[LDA+SOC] H4 Pt1 Sr2 [I4/mmm, #139], (001) plane strained biaxially by +1%: volume = 14 Å3/atom